Formula  Symmetry  Case  Theory  Remark  Gallium-69 contact hyperfine constant [MHz]  Anisotropic part (A∥ − a_iso)/2 of the ⁶⁹Ga hyperfine interaction [MHz]
hexagonal GaN  -  Mn–Ca complex (Mn_Ga–Ca_Ga), charge -1, spin 2, about Cs symmetry, nucleus: Ga with 4 N at 1.90 to 1.96 Å, 3.29 Å from the atom with the most spin, mean of 2 alike  r2SCAN on HSE06 geometries  the isotropic part lacks core polarization; in a test radical the isotropic part was over 25% off the all-electron value  13.8  0.72
β-Ga2O3  C2/m  Al on Ga's site next to Ca on Ga's site, charge +1, spin 1, on the Ga site with 6 O at a mean 2.00 Å and the Ga site with 6 O at a mean 2.00 Å, about C1 symmetry, nucleus: Ga with 4 O at 1.80 to 1.92 Å, 3.86 Å from the atom with the most spin  PBEsol on HSE06 geometries  the isotropic part lacks core polarization  -28.3  0.82
zinc-blende GaAs  F-43m  B on Ga's site next to a vacancy of As, charge 0, spin 1/2, about Cs symmetry, nucleus: Ga with 4 As at 2.45 to 2.47 Å, 3.63 Å from the atom with the most spin, mean of 3 alike  DD-PBE0 on HSE06 geometries  this charge is never the stable one; the isotropic part lacks core polarization  330  7.12